Within r2SCAN+rVV10, triclinic Ag2RbICl6 (#1) is found to have a formation energy of -0.84 eV/atom.
Within r2SCAN meta-GGA, PdSe2 (Pnnm) is found to have a width of hyperbolic range of 0.00 eV and a mean interband ε2 from 800 to 2500 nm of 20.
cubic Pu3UP4 (#221) was studied in r2SCAN meta-GGA, where its mean Bader charge (U) equals 1.71 e, its mean Bader charge (Pu) equals 1.56 e and its mean Bader charge (P) equals -1.60 e.
monoclinic UAgTl2Se4 (#10) was studied in r2SCAN+rVV10, where its nearest neighbours (U–Se) equals 2.69 Å, its nearest neighbours (Ag–Se) equals 2.79 Å and its nearest neighbours (Tl–Se) equals 3.18 Å.